Computed values

formula  space group  theory  remark  highest Γ-point phonon frequency [cm-1]
TiAl7  P2/m  DFT-PBEsol  without LO-TO splitting  346